DFT results

[HSE06] Bi3InTe4 (Pm, #6): theoretical energy gap = 0.00 eV
[r²SCAN] YNi4ZnSn2 (R-3m): second-order elastic constant C11 = 204 GPa, second-order elastic constant C12 = 123 GPa, second-order elastic constant C13 = 80.1 GPa, second-order elastic constant C33 = 132 GPa, second-order elastic constant C44 = 44.8 GPa, second-order elastic constant C14 = -10.2 GPa
[r²SCAN] CrAu5 (Amm2, #38): formation energy = -0.03 eV per atom
[r²SCAN] MgPdZn2 (I4/mmm, #139): volume-normalised absorption cross-section of a small spherical particle in water over 400–700 nm = 15 μm²/μm³, volume-normalised absorption cross-section of a small spherical particle in water over 700–1350 nm = 3.9 μm²/μm³
[r²SCAN] TiNi5Ga2 (I4/mmm): CIELAB lightness L* = 83, a* coordinate in CIELAB color space = 3, CIELAB yellow-blue coordinate b* = 1, CIELAB chroma C* = 3
[r²SCAN] Sc2Ni2Pd (P4/mbm, #127): CIELAB lightness L* = 81, a* coordinate in CIELAB color space = 0.00, CIELAB yellow-blue coordinate b* = 7, CIELAB chroma C* = 7
[r²SCAN] Sr8Ag2Au (C2/m): density of electronic states at εF = 0.89 per eV per atom
[r²SCAN] Mn4AuAlC2 (P-6m2, #187): density of electronic states at εF = 0.16 per eV per atom
[r²SCAN] HfPt2Au (Pmmn, #59): volume-normalised absorption cross-section of a small spherical particle in water over 400–700 nm = 13 μm²/μm³, volume-normalised absorption cross-section of a small spherical particle in water over 700–1350 nm = 5.3 μm²/μm³
[r²SCAN] MgRh2ZnGa2 (P-3m1): spectral width of the indefinite-permittivity range = 0.00 eV, average interband ε₂ between 800 and 2500 nm = 22
[r²SCAN+rVV10] Sr2CaAl2As4 (C2/m, #12): average Sr Bader charge = 1.44 e, average Ca Bader charge = 1.41 e, average Al Bader charge = 1.97 e, average As Bader charge = -2.06 e
[r²SCAN] TaW3B4 (Pmm2, #25): N(EF) including spin-orbit coupling = 0.31 per eV per atom, cohesive energy with SOC = 7.37 eV per atom